Task: estimate the r2SCAN+rVV10 result for Ca<sub>4</sub>Te<sub>3</sub> (R-3m).
Answer: computed band gap 0.00 eV

Q: What does r2SCAN give for the (10-10) face of TiW<sub>2</sub>AlC<sub>2</sub> (P6<sub>3</sub>/mmc) (top layer 0.5 Al (out of TiAl), then W (out of WC), C (out of WC), TiAl<sub>0.5</sub> (out of TiAl) and WC)?
A: The half the trace of the surface stress tensor (tensile positive) is 1.6 N/m.